{"formula": "trigonal AgHf₂N₃", "sg": "P3̄m1, #164", "xc": "BEEF-vdW", "remark": "without LO-TO splitting", "top zone-centre optical mode [cm^-1]": 613}
{"formula": "tetragonal CaZrO₃", "sg": "I4/mcm, #140", "xc": "HSE06", "theoretical bandgap [eV]": 5.42}
{"formula": "hexagonal Hg₂NCl", "sg": "P6₃/mmc, #194", "xc": "PBEsol", "elastic constant C13 [GPa]": 48.01, "elastic constant C33 [GPa]": 96.75, "elastic constant C44 [GPa]": 6.83, "Voigt-Reuss-Hill Poisson ratio ν_VRH": 0.422, "longitudinal wave velocity of the polycrystalline aggregate [km/s]": 3.188, "transverse wave speed cT in a polycrystalline solid [km/s]": 1.171}
{"formula": "orthorhombic ScHSSe", "sg": "Cmc2₁, #36", "xc": "r²SCAN+D3(BJ)", "electron band mass [m₀]": 1.01}
{"formula": "tetragonal RuIrNi₄Al₂C", "sg": "P4/mmm, #123", "case": "under uniaxial strain of +1.2% in the [110] direction", "xc": "LDA", "electronic density of states near the Fermi level (within about 0.4 eV) [states/eV per atom]": 0.663}
{"formula": "tetragonal SrCrO₂", "sg": "P4/mmm, #123", "case": "(100) plane strained biaxially by +1%", "xc": "SevenNet-l3i5 (machine-learned potential)", "mean atomic volume [A^3/atom]": 14.6}
{"formula": "Rb2PuO2Cl4", "sg": "C2/m", "xc": "HSE06", "maximum atom-resolved spin moment [Bohr magnetons]": 2.252}
{"formula": "rhombohedral In₃GaAl₃P₇", "sg": "R3m, #160", "case": "(0001) plane strained biaxially by +1%", "xc": "HSE06", "theoretical bandgap [eV]": 1.94}